First-principles data

1. K2CuAuCl6 (space group I4/mmm): PET-MAD-S 1.6 (machine-learned potential) volume 25.7 Å³ per atom
2. Mg₂PbCl₆ (space group P3̄1m, no. 162): PBEsol volume 24.7 Å³ per atom
3. FeCoSi (space group P3m1, no. 156): HSE06 calculated band gap 0.00 eV
4. Ca₂Pt₂Li (space group Immm, no. 71): r²SCAN+SOC density of states within about 0.2 eV of the Fermi level 0.326 states/eV per atom
5. Cd₃SiS₂F₆ (space group P3̄m1, no. 164), lattice parameters set to Hg₃SiS₂F₆ values: HSE06+D3 calculated smallest direct gap 4.501 eV
6. TiCu₂Ga₅ (space group I4/mmm, no. 139), (001) plane strained biaxially by +0.5%: r2SCAN strain normal to the (001) plane -0.578 %
7. Ti₂RhNiAg₂Al₂ (space group P4mm, no. 99): RPA@r²SCAN energy relative to the P-4m2 order 62.79 meV/atom
8. Co6Sn5Al (space group Cmmm): r2SCAN longest distance from Co to its first shell of neighbours 3.163 Å
9. Cr5Ir (space group P4/mmm), -1.5% biaxial strain in the (001) plane: AM05 density of states within about 0.2 eV of the Fermi level 1.024 states/eV per atom
10. ZrMnIr (space group Imma, no. 74), (001) plane strained biaxially by +0.75%: r2SCAN density of states within about 0.2 eV of the Fermi level 0.830 states/eV per atom, largest spin moment on one atom 3.064 μB
11. MnGa₂Al₆ (space group P6̄2m, no. 189), +1% strain applied along the [0001] axis: r2SCAN volume 15.5 Å³ per atom
12. Pt₃PdGe₄ (space group Pm, no. 6): OFR2 (remark: doubtful: it includes the strain energy of another functional's geometry) formation energy -0.47 eV per atom